Calculated properties

## TlSrBr3 in Cmcm
HSE06 results
theoretical minimum direct band gap: 4.69 eV

## NaLiB4O7 in #43
r²SCAN results
theoretical minimum direct band gap: 6.68 eV

## PbZrSi2O8 in #51
HSE06 results
theoretical minimum direct band gap: 2.97 eV

## Na2S in P63/mmc
HSE06 results
theoretical minimum direct band gap: 2.75 eV